{"formula": "Mn2Co5Pt", "sg": "P4mm", "xc": "r2SCAN", "remark": "doubtful: it relaxed to a cell whose proportions differ from the given one's by over 8%", "density of states within about 0.2 eV of the Fermi level [states/eV per atom]": 0.751, "spin polarisation near the Fermi level [%]": -62.80, "largest spin moment on one atom [μB]": 3.746}
{"formula": "Mo1 Ru1", "sg": "R3̄m", "xc": "WC", "density of states within about 0.2 eV of the Fermi level [states/eV per atom]": 1.038, "mean Fermi velocity [10⁵ m/s]": 5.450}
{"formula": "Al1 Mg1 Pt2", "sg": "P4/mmm", "xc": "PBEsol", "elastic Debye temperature [K]": 319.7}
{"formula": "PtPd2Al", "sg": "Fmmm", "case": "-2% uniaxial strain along [100]", "xc": "EAM (force field)", "remark": "doubtful", "volume [Å³/atom]": 14.8}
{"formula": "Ga1 Mg2", "sg": "Pnma", "observed": "Ga1 Mg2 (P-62c): formation enthalpy -27.2 kJ/mol (derived from measured fusion and liquid mixing enthalpies, fusion and mixing calorimetry)", "xc": "LDA", "remark": "doubtful: it includes the strain energy of another functional's geometry", "formation energy [eV/atom]": -0.14}
{"formula": "Al3 Pt1", "sg": "P6₃/mmc", "xc": "TM", "volume [Å³/atom]": 15.6}
{"formula": "Mg2PbF6", "sg": "P-31m", "xc": "r2SCAN", "formation energy [eV/atom]": -3.43}
{"formula": "As2 Ca1 Ce1 Pd2", "sg": "Pmma", "xc": "PBEsol", "lattice constant a [Å]": 7.629, "lattice constant b [Å]": 4.304, "lattice constant c [Å]": 7.405, "density [g/cm³]": 7.415, "mean distance to the nearest neighbour [Å]": 2.680, "shortest distance from Pd to its first shell of neighbours [Å]": 2.458}
{"formula": "Al1 Fe6 Ir1", "sg": "R3̄m", "xc": "r2SCAN", "remark": "doubtful: two programs disagree under PBEsol", "density of states within about 0.2 eV of the Fermi level [states/eV per atom]": 0.529}
{"formula": "Ti2SiGeO8", "sg": "I-4m2", "xc": "SevenNet-l3i5+D3(BJ) (machine-learned potential)", "lowest optical phonon at the zone centre (negative if imaginary) [cm⁻¹]": 125.8}
{"formula": "Fe1 I3 Rb1", "sg": "P6₃/mmc", "case": "uudd state", "xc": "PBEsol", "calculated band gap [eV]": 0.00}
{"formula": "Ca2 Co2 Cu1", "sg": "Immm", "xc": "r2SCAN", "remark": "doubtful: the cell isn't fully relaxed", "net magnetic moment [μB/atom]": 0.60}
{"formula": "Co2 Ni1 Rh1", "sg": "Pmm2", "case": "(001)-plane biaxial strain: +1.5%", "xc": "PBEsol", "volume [Å³/atom]": 11.6}
{"formula": "Cu1 F1 O2", "sg": "C222₁", "case": "(001)-plane biaxial strain: -1%", "xc": "rev-vdW-DF2", "density of states within about 0.2 eV of the Fermi level [states/eV per atom]": 0.178, "energy relative to the unstrained cell [meV/atom]": 1.144, "mean in-plane stress, positive in tension [GPa]": -1.239}
{"formula": "Zr3VO", "sg": "Cmcm", "case": "no spin", "xc": "PBEsol", "density of states within about 0.2 eV of the Fermi level [states/eV per atom]": 1.288, "energy relative to the ferromagnetic start [meV per V atom]": 30.08}
{"formula": "Ir1 Sn2", "sg": "Fm3̄m", "xc": "LDA", "density of states within about 0.2 eV of the Fermi level [states/eV per atom]": 0.462, "mean Fermi velocity [10⁵ m/s]": 7.298}
{"formula": "Fe3 Mn1 Pd1 Pt5", "sg": "Pmm2", "case": "at the lattice parameters of MnFe₃PdNi₅", "xc": "r2SCAN", "remark": "doubtful: it relaxed to a cell whose proportions differ from the given one's by over 8%", "longitudinal speed of sound in a polycrystal [km/s]": 6.082, "transverse speed of sound in a polycrystal [km/s]": 2.812, "elastic Debye temperature [K]": 413.7}
{"formula": "RhTeBr", "sg": "C2/m", "xc": "r2SCAN+D3(BJ)", "formation energy [eV/atom]": -0.63}
{"formula": "Co1 Ge4 Ir2", "sg": "C2/m", "xc": "PBEsol", "net magnetic moment [μB/atom]": 0.06}
{"formula": "Cu2CdSnTe4", "sg": "I-42m", "case": "-2.4% biaxial strain in the (110) plane", "xc": "PBEsol", "energy relative to the unstrained cell [meV/atom]": 9.539, "mean in-plane stress, positive in tension [GPa]": -2.123}
{"formula": "Ca1 Cl2 Pb1 Se2 Tl2", "sg": "R3m", "xc": "rev-vdW-DF2", "formation energy [eV/atom]": -1.20}
{"formula": "Al3 Ga3 Mn2", "sg": "C222", "case": "(001)-plane biaxial strain: -1.2%", "xc": "r2SCAN", "net magnetic moment [μB/atom]": 0.49}
{"formula": "Ag1 Fe2 Sb1 Te4", "sg": "Ama2", "xc": "PBEsol", "remark": "not the ground state", "volume [Å³/atom]": 28.8}
{"formula": "Be1 Mg1 Mn2 Te4", "sg": "Cm", "case": "+3% axial strain in the [010] direction", "xc": "SevenNet-l3i5 (machine-learned potential)", "remark": "doubtful", "energy relative to the unstrained cell [meV/atom]": 3.015, "uniaxial stress, positive in tension [GPa]": 1.058}
{"formula": "Gd1 K1 Te2", "sg": "R3̄m", "xc": "r2SCAN", "bulk modulus [GPa]": 29}
{"formula": "B2 Ga5 In1 P8", "sg": "R3m", "case": "+0.8% axial strain in the [0001] direction", "xc": "PBEsol", "volume [Å³/atom]": 18.6}
{"formula": "Ag1 La5 S8", "sg": "I4̄", "case": "(100)-plane biaxial strain: -0.8%", "xc": "PBEsol", "mean electron effective mass [m_e]": 0.68}
{"formula": "Os3Pd4", "sg": "C2/m", "xc": "PBEsol", "density of states within about 0.2 eV of the Fermi level [states/eV per atom]": 0.993, "shear modulus (Hill average) [GPa]": 139.2, "Young's modulus (Hill average) [GPa]": 358.4, "Poisson's ratio (Hill average)": 0.288, "longitudinal speed of sound in a polycrystal [km/s]": 5.300, "transverse speed of sound in a polycrystal [km/s]": 2.893}
{"formula": "Cl6 Ge2 Pb1", "sg": "C2/m", "xc": "r2SCAN", "mean electron effective mass [m_e]": 0.53}
{"formula": "Ag3 C6 Co1 N6", "sg": "P3̄1m", "xc": "revTPSS", "mean electron effective mass [m_e]": 1.33}
{"formula": "Ti6GaN", "sg": "R-3", "xc": "HSE06", "calculated band gap [eV]": 0.00}
{"formula": "Zr2MnIr2RuAl2", "sg": "P-4m2", "xc": "PBEsol", "density [g/cm³]": 10.75, "mean distance to the nearest neighbour [Å]": 2.684, "lattice constant a [Å]": 4.400, "lattice constant c [Å]": 6.200, "mean distance from the Ru site to its 8 nearest neighbours [Å]": 2.701}